When Al/H co-substituted polar orthorhombic HfO₂, Al at 3.12% of the cation sublattice and H at 1.56% of the anion sublattice (mechanically free, single Hf₃₁AlO₆₃H SQS, monodomain, long axis as 1, polarization as 3, sign of P taken from the fluorite reference) is calculated with r²SCAN+rVV10 (remark: not checked against measurements), the elastic constant C44 is 98 GPa, the elastic constant C55 is 94 GPa and the elastic constant C66 is 137 GPa.

When polar orthorhombic ZrO₂ (space group Pca2_1) with 6.25% of the cations replaced by Y and 3.12% by W (mechanically free, single Zr₂₉Y₂WO₆₄ SQS, monodomain, long axis as 1, polarization as 3, sign of P taken from the fluorite reference) is calculated with r²SCAN+rVV10 (remark: not checked against measurements), the elastic constant C44 is 85 GPa, the elastic constant C55 is 84 GPa and the elastic constant C66 is 120 GPa.

When polar orthorhombic (Pca21) Hf0.5Zr0.5O2 with N on 3.12% of the anion sites and compensating vacancies on 1.56% of the O sites ((111) film at 0% biaxial strain, one quasi-random Hf16Zr16O61N2 cell, single domain, axis 1 the long one and 3 along the polarization as counted from fluorite) is calculated with DFT-r2SCAN (remark: not checked against measurements), the elastic constant C44 is 86 GPa, the elastic constant C55 is 83 GPa and the elastic constant C66 is 118 GPa.

When polar orthorhombic HfO₂ (space group Pca2_1) with 6.25% of the cations replaced by Ba and 12.5% by Nb (mechanically free, single Hf₂₆Nb₄Ba₂O₆₄ SQS, monodomain, long axis as 1, polarization as 3, sign of P taken from the fluorite reference) is calculated with DFT (LDA) (remark: not checked against measurements), the elastic constant C44 is 88 GPa, the elastic constant C55 is 87 GPa and the elastic constant C66 is 117 GPa.

When polar orthorhombic HfO₂ (space group Pca2_1) with 3.12% of the cations replaced by Sr and 3.12% by W (mechanically free, single Hf₃₀SrWO₆₄ SQS, monodomain, long axis as 1, polarization as 3, sign of P taken from the fluorite reference) is calculated with DFT-HSE06 (remark: not checked against measurements), the elastic constant C44 is 93 GPa, the elastic constant C55 is 79 GPa and the elastic constant C66 is 124 GPa.

When polar orthorhombic HfO₂ doped with 3.12% Mg (cation-site basis) with both compensating (1.56%) and uncompensated (1.56%) vacancies on the O sites (mechanically free, single Hf₃₁MgO₆₂ SQS, monodomain, long axis as 1, polarization as 3, sign of P taken from the fluorite reference) is calculated with DFT (LDA) (remark: not checked against measurements), the elastic constant C44 is 88 GPa, the elastic constant C55 is 92 GPa and the elastic constant C66 is 129 GPa.

When polar orthorhombic (Pca21) HfO2 with Sc on 6.25% of the cation sites and H on 3.12% of the anion sites (stress-free, one quasi-random Hf30Sc2O62H2 cell, single domain, axis 1 the long one and 3 along the polarization as counted from fluorite) is calculated with DFT-PBEsol (remark: not checked against measurements), the elastic constant C44 is 86 GPa, the elastic constant C55 is 89 GPa and the elastic constant C66 is 126 GPa.

When polar orthorhombic (Pca21) HfO2 with Al on 3.12% of the cation sites, Y on 3.12% of the cation sites and compensating vacancies on 1.56% of the O sites (stress-free, one quasi-random Hf30AlYO63 cell, single domain, axis 1 the long one and 3 along the polarization as counted from fluorite) is calculated with DFT-HSE06 (remark: not checked against measurements), the elastic constant C44 is 89 GPa, the elastic constant C55 is 72 GPa and the elastic constant C66 is 118 GPa.

We ran r²SCAN+rVV10 on Pr-substituted polar orthorhombic ZrO₂ with Pr on 12.5% of cation sites and 3.12% of the O sites vacant to compensate it (mechanically free, single Zr₂₈Pr₄O₆₂ SQS, monodomain, long axis as 1, polarization as 3, sign of P taken from the fluorite reference) (remark: not checked against measurements; the polar phase is strongly distorted) and found that its elastic constant C44 is 68 GPa, its elastic constant C55 is 60 GPa and its elastic constant C66 is 77 GPa.

We ran DFT-r2SCAN on polar orthorhombic HfO₂ (space group Pca2_1) with 3.12% of the cations replaced by Ba and 3.12% by Mo (mechanically free, single Hf₃₀BaMoO₆₄ SQS, monodomain, long axis as 1, polarization as 3, sign of P taken from the fluorite reference) (remark: not checked against measurements) and found that its elastic constant C44 is 88 GPa, its elastic constant C55 is 76 GPa and its elastic constant C66 is 118 GPa.

When Lu-substituted polar orthorhombic HfO₂ with Lu on 6.25% of cation sites and 1.56% of the O sites vacant to compensate it (single-domain (111) epitaxial film at -2% in-plane biaxial strain, single Hf₃₀Lu₂O₆₃ SQS, 1 ∥ long axis, 3 ∥ polarization defined relative to the fluorite phase) is calculated with r²SCAN+rVV10 (remark: not checked against measurements), the elastic constant C44 is 94 GPa, the elastic constant C55 is 97 GPa and the elastic constant C66 is 136 GPa.

When polar orthorhombic HfO₂ (space group Pca2_1) with 6.25% of the cations replaced by Mg and 6.25% by W (mechanically free, single Hf₂₈Mg₂W₂O₆₄ SQS, monodomain, long axis as 1, polarization as 3, sign of P taken from the fluorite reference) is calculated with r²SCAN+rVV10 (remark: not checked against measurements), the elastic constant C44 is 91 GPa, the elastic constant C55 is 88 GPa and the elastic constant C66 is 126 GPa.